DFT results

Within RPA@r2SCAN, titanium vanadium boride (TiVB₄) (Immm) is found to have a formation energy of -0.88 eV atom⁻¹.